TaNb3N4 (space group Pmm2) / DFT-PBEsol / electron effective mass 0.47 mₑ
Mg5Zn2O7 (space group C2/m), +1.5% uniaxial strain along [010] / DFT-PBEsol / electron effective mass 0.31 mₑ